Computed values

Compound; Symmetry; System; Theory; Remark; Result
PtGeSe; No. 198; -; DFT (r2SCAN); -; compression modulus 135 GPa
Zr11Hg5N7; No. 160; (0001) surface plane; DFT (r2SCAN); on the second side of (0001), nearest to Hg; "DFT-r2SCAN reaction barrier for H2O dissociation starting from the free molecule and clean surface 1.06 eV; r2SCAN activation energy for dissociation of adsorbed H2O 1.33 eV; H2O dissociation TS energy (r2SCAN) 1.06 eV"